{"compound": "hexagonal N₃PtTi₄", "space_group": "P6̄m2", "method": "r2SCAN", "theoretical bandgap energy [eV]": 0.00}